Computed values

compound & space group & system & method & remark & result \\
\hline
rhombohedral SrMo(BO$_3$)$_2$ & R$\bar{3}$ & - & r2SCAN+U & - & theoretical direct band gap 1.76 eV \\
orthorhombic YSi$_3$N$_5$ & P2$_1$2$_1$2$_1$ & - & r2SCAN & - & RMS atomic displacement (Y, a axis, 298 K) 0.078 angstrom; u$_{rms}$(Y) along b at 298 K 0.073 angstrom; u$_{rms}$ of Y along c at 298 K 0.072 angstrom; RMS atomic displacement (Si, a axis, 298 K) 0.053 angstrom; u$_{rms}$(Si) along b at 298 K 0.053 angstrom; u$_{rms}$ of Si along c at 298 K 0.056 angstrom \\
rutile NiF$_2$ & P4$_2$/mnm & T/K = 600 & r2SCAN+U & - & cutoff frequency for 50% of the phonon heat transport 108 cm^-1; cutoff frequency for 90% of the phonon heat transport 227 cm^-1 \\
hexagonal Sr(OH)Cl & P6$_3$mc & - & r2SCAN & - & u$_{rms}$ of Cl along c at 298 K 0.114 angstrom; square root of the mean-square displacement (MSD) of Cl along an axis normal to c at 298 K 0.138 angstrom \\
rhombohedral ScIn$_2$AlO$_6$ & R3 & T/K = 300 & r2SCAN & - & 50% thermal conductivity accumulation frequency at 100 nm grain size 89 cm^-1; 90% thermal conductivity accumulation frequency at 100 nm grain size 244 cm^-1 \\
ZnGe(PO4)2 & C2/m & holes & r2SCAN + spin-orbit coupling & - & Seebeck coefficient (1e+18 cm⁻³ doping, 300 K) 567 uV/K; Seebeck coefficient (1e+19 cm⁻³ doping, 300 K) 370 uV/K; Seebeck coefficient (1e+20 cm⁻³ doping, 300 K) 184 uV/K; Seebeck coefficient (1e+21 cm⁻³ doping, 300 K) 56 uV/K \\
triclinic Ag$_2$CuPO$_4$ & P1 & - & r2SCAN & - & index of refraction (polarization at polar angle 46° from z, azimuth −145° from x) 2.124; index of refraction (polarization at polar angle 52° from z, azimuth 74° from x) 2.186; index of refraction (polarization at polar angle 69° from z, azimuth −33° from x) 2.274 \\
ZrP2S6 & P42/m & - & r2SCAN & - & vibrational contribution to the free energy at 50 K 50 meV per atom; vibrational contribution to the free energy at 100 K 47 meV per atom; vibrational contribution to the free energy at 200 K 33 meV per atom; vibrational contribution to the free energy at 298 K 10 meV per atom; vibrational contribution to the free energy at 600 K -99 meV per atom; vibrational contribution to the free energy at 1000 K -302 meV per atom \\
rhombohedral La$_6$CrO$_{12}$ & R$\bar{3}$ & positive charge carriers (holes) & r2SCAN + spin-orbit coupling & The undoped crystal's own electrons and holes change the coefficient by 10 μV/K or more up to 10¹⁹ per cm³ at 900 K, and the second set's often at heavier doping and lower temperature too. Those values hang on the gap, and on giving electrons and holes the same relaxation time. r2SCAN usually makes a gap too narrow. HSE06 gives these bands a gap of 2.03 eV; The holes are so heavy that they may hop rather than move in bands, which the calculation assumes & Seebeck coefficient (1e+18 cm⁻³ doping, 900 K) 548 uV/K; Seebeck coefficient (1e+19 cm⁻³ doping, 900 K) 628 uV/K; Seebeck coefficient (1e+20 cm⁻³ doping, 900 K) 473 uV/K; Seebeck coefficient (1e+21 cm⁻³ doping, 900 K) 275 uV/K \\
tetragonal MgCdZn$_2$Te$_4$ & I$\bar{4}$2m & - & r2SCAN & - & fixed-lattice el-ph contribution to dE_g/dT at 300 K -0.41 meV/K; fixed-lattice el-ph contribution to ΔE$_g$(ZPR) -49 meV; phonon-induced band gap shift at 300 K (fixed lattice, including zero-point motion) -147 meV \\
orthorhombic PrGaO$_3$ & - & - & r2SCAN & - & max. polar LO freq. 653 cm^-1 \\
La2ZnSnS5 & Cmc21 & electrons & HSE06 + spin-orbit coupling & - & Seebeck coefficient (1e+18 cm⁻³ doping, 600 K) -573 uV/K; Seebeck coefficient (1e+19 cm⁻³ doping, 600 K) -375 uV/K; Seebeck coefficient (1e+20 cm⁻³ doping, 600 K) -186 uV/K; Seebeck coefficient (1e+21 cm⁻³ doping, 600 K) -40 uV/K \\
tetragonal Sr$_3$Al$_2$O$_6$ & I4/mmm & positive charge carriers (holes) & r2SCAN + spin-orbit coupling & - & Seebeck coefficient (1e+18 cm⁻³ doping, 900 K) 696 uV/K; Seebeck coefficient (1e+19 cm⁻³ doping, 900 K) 498 uV/K; Seebeck coefficient (1e+20 cm⁻³ doping, 900 K) 303 uV/K; Seebeck coefficient (1e+21 cm⁻³ doping, 900 K) 128 uV/K \\
brucite (Mg(OH)$_2$) & - & - & r2SCAN and r2SCAN+rVV10 & - & max. polar LO freq. 3844 cm^-1 \\
tetragonal Ga$_2$GeS & I$\bar{4}$2d & T/K = 300 & r2SCAN & - & cubic anharmonic force as a percentage of the harmonic force at classical thermal displacements 18; percentage share of four-phonon interactions in the scattering of heat-conducting phonons 8; wave-like tunneling share of κ$_L$ in percent 2 \\
tetragonal Hf$_2$TiO$_6$ & P4$_2$/mnm & T/K = 300 & r2SCAN & - & κ$_L$ along a 7.0 W/(m·K); κ$_L$ along b 7.0 W/(m·K); κ$_L$,c 8.2 W/(m·K) \\
monoclinic Na$_3$BiO$_4$ & P2/c & conduction electrons & r2SCAN + spin-orbit coupling & - & (PF/τ)_max (300 K) 2.6 ×10¹⁰ W/(m K² s); (PF/τ)_max (600 K) 7.0 ×10¹⁰ W/(m K² s); (PF/τ)_max (900 K) 12 ×10¹⁰ W/(m K² s) \\
AgAlSnSe4 & I-4 & - & r2SCAN+rVV10 and r2SCAN & signs depend on the cell's orientation & d14 coefficient -8.3 pC/N; d15 coefficient -0.3 pC/N; d31 coefficient 2.3 pC/N; d36 coefficient -10.8 pC/N \\
monoclinic SmSbO$_4$ & P2$_1$/c & - & r2SCAN & - & cell volume per atom 13.0 Å³ per atom \\
orthorhombic Mg$_3$CrN$_4$ & Pmn2$_1$ & conduction electrons & r2SCAN + spin-orbit coupling & - & Seebeck coefficient (1e+18 cm⁻³ doping, 900 K) -830 uV/K; Seebeck coefficient (1e+19 cm⁻³ doping, 900 K) -632 uV/K; Seebeck coefficient (1e+20 cm⁻³ doping, 900 K) -433 uV/K; Seebeck coefficient (1e+21 cm⁻³ doping, 900 K) -235 uV/K \\
CuN3 & I41/amd & holes & r2SCAN + spin-orbit coupling & The undoped crystal's own electrons and holes change the coefficient by 10 μV/K or more up to 10¹⁸ per cm³ at 900 K, and the second set's often at heavier doping and lower temperature too. Those values hang on the gap, and on giving electrons and holes the same relaxation time. r2SCAN usually makes a gap too narrow. HSE06 gives these bands a gap of 2.03 eV & Seebeck coefficient (1e+18 cm⁻³ doping, 300 K) 532 uV/K; Seebeck coefficient (1e+19 cm⁻³ doping, 300 K) 335 uV/K; Seebeck coefficient (1e+20 cm⁻³ doping, 300 K) 156 uV/K; Seebeck coefficient (1e+21 cm⁻³ doping, 300 K) 55 uV/K \\
tetragonal HfTiN$_2$ & P4/mmm & - & r2SCAN & - & ħω_p 7.9 eV; RMS Fermi speed 0.79 ×10⁶ m/s; Allen–Dynes logarithmically averaged phonon energy 23 meV; coupling-weighted RMS phonon energy 33 meV; electron-phonon coupling constant λ times mean square phonon energy 1100 meV²; phonon energy at which the cumulative electron-phonon coupling λ(ω) reaches half its total 20 meV \\
orthorhombic Ba$_2$InAsS$_5$ & Cmc2$_1$ & - & r2SCAN & - & n (E ∥ a) 2.833; refractive index for light polarized along the b axis 2.402; refractive index for light polarized along the c axis 2.447 \\
monoclinic CaMn$_3$O(PO$_4$)$_3$ & P2$_1$/m & T/K = 300 & r2SCAN+U & - & cubic anharmonic force as a percentage of the harmonic force at classical thermal displacements 14; percentage share of four-phonon interactions in the scattering of heat-conducting phonons 17; wave-like tunneling share of κ$_L$ in percent 35 \\